Computed values

Within r2SCAN meta-GGA, CaZn<sub>2</sub>Sn<sub>2</sub> in P2<sub>1</sub>/m is found to have a mean Bader basin volume (Ca) of 16.0 Å³, a mean Bader basin volume (Zn) of 19.4 Å³ and a mean Bader basin volume (Sn) of 30.7 Å³.
SrRh<sub>3</sub>Al<sub>2</sub> in P6/mmm was studied in r2SCAN meta-GGA, where its mean Bader basin volume (Sr) equals 17.9 Å³, its mean Bader basin volume (Rh) equals 24.5 Å³ and its mean Bader basin volume (Al) equals 7.0 Å³.
MgTiAu2 in Fm-3m was studied in r2SCAN meta-GGA, where its mean Bader basin volume (Mg) equals 5.5 Å³, its mean Bader basin volume (Ti) equals 10.6 Å³ and its mean Bader basin volume (Au) equals 26.2 Å³.
Within r²SCAN+rVV10, CsPrS<sub>2</sub> in R-3m is found to have a mean Bader basin volume (Cs) of 36.9 Å³, a mean Bader basin volume (Pr) of 20.2 Å³ and a mean Bader basin volume (S) of 34.3 Å³.
MgMnVF6 in P42nm was studied in r²SCAN+U, where its mean Bader basin volume (Mg) equals 4.5 Å³, its mean Bader basin volume (Mn) equals 10.0 Å³, its mean Bader basin volume (V) equals 10.5 Å³ and its mean Bader basin volume (F) equals 14.1 Å³.
Within r2SCAN meta-GGA, RuRh<sub>2</sub>Pt in P4/mmm is found to have a mean Bader basin volume (Ru) of 13.2 Å³, a mean Bader basin volume (Rh) of 13.6 Å³ and a mean Bader basin volume (Pt) of 15.8 Å³.
NpHBr<sub>2</sub> in P6<sub>3</sub>/mmc was studied in r²SCAN+rVV10, where its mean Bader basin volume (Np) equals 19.9 Å³, its mean Bader basin volume (H) equals 7.3 Å³ and its mean Bader basin volume (Br) equals 33.8 Å³.
Within r²SCAN+rVV10, BaMg2Se3 in Immm is found to have a mean Bader basin volume (Ba) of 27.8 Å³, a mean Bader basin volume (Mg) of 6.3 Å³ and a mean Bader basin volume (Se) of 38.7 Å³.
CsK<sub>3</sub>Na<sub>8</sub> in P3m1 was studied in r2SCAN meta-GGA, where its mean Bader basin volume (Cs) equals 57.9 Å³, its mean Bader basin volume (K) equals 36.0 Å³ and its mean Bader basin volume (Na) equals 51.0 Å³.
Within r2SCAN meta-GGA, Mg<sub>2</sub>Ir<sub>5</sub>B<sub>2</sub>P in P4/mbm is found to have a mean Bader basin volume (Mg) of 5.0 Å³, a mean Bader basin volume (Ir) of 18.2 Å³, a mean Bader basin volume (B) of 6.5 Å³ and a mean Bader basin volume (P) of 12.0 Å³.
C16H8F4N2 in C2/c was studied in r²SCAN+rVV10, where its mean Bader basin volume (C) equals 9.5 Å³, its mean Bader basin volume (H) equals 5.8 Å³, its mean Bader basin volume (N) equals 15.7 Å³ and its mean Bader basin volume (F) equals 13.7 Å³.
Within r2SCAN meta-GGA, Mg<sub>3</sub>In<sub>4</sub>Sn<sub>2</sub> in C2/c is found to have a mean Bader basin volume (Mg) of 8.3 Å³, a mean Bader basin volume (In) of 31.3 Å³ and a mean Bader basin volume (Sn) of 34.8 Å³.